First-principles data

According to r2SCAN, ScGeTaO6 in P42nm has a number of 3d electrons per scandium atom in filled states of 1.1, a normalized first moment of the occupied Sc 3d projected density of states about the VBM of -3.15 eV, a number of 4s electrons per germanium atom in filled states of 0.6, a normalized first moment of the occupied Ge 4s projected density of states about the VBM of -7.95 eV, a number of 4p electrons per germanium atom in filled states of 0.9 and a normalized first moment of the occupied Ge 4p projected density of states about the VBM of -5.09 eV.